r2SCAN on r2SCAN+rVV10 geometries run on Si(100)-(2×1) with two H atoms per dimer, one at each end, surface Si atom (bonded to H and 2 Si, and to Al of the adsorbate; 0.2 Å above the adsorbate-free surface's top heavy atom) beside reacted AlHMe2 (inserted into a surface Si-Si bond), θ = 0.85 nm⁻² (remark: other products may be lower) finished: Bader charge of Si (ground state) = 0.28 e, Bader charge of Si (with the core hole, counting its charge) = -0.83 e
PBEsol on rescaled r2SCAN geometries run on cubic Ag [Fm-3m], isolated [111] wire in vacuum, 0.56 nm in diameter,, 10-atom repeat unit (remark: partly reconstructed from the ideal cut) finished: density of states at the Fermi level = 0.247 states/(eV atom)
HSE06 hybrid DFT run on Be and Ti co-doped wurtzite AlN (16.7% and 16.7% of cation sites, respectively), fully relaxed, single Al32Be8Ti8N48 SQS finished: longitudinal sound speed along c at open circuit = 9.56 km/s
scalar-relativistic ωB97M-V run on N + Cs system (two neutral atoms in free space), ΔE = E_pair − ΣE_atom, lowest electronic state identified (remark: not checked against measurements) finished: interaction energy (1.1 Å apart) = 42.11 eV, interaction energy (1.2 Å apart) = 25.14 eV, interaction energy (1.3 Å apart) = 14.77 eV, interaction energy (1.4 Å apart) = 8.527 eV, interaction energy (1.5 Å apart) = 4.809 eV, interaction energy (1.6 Å apart) = 2.619 eV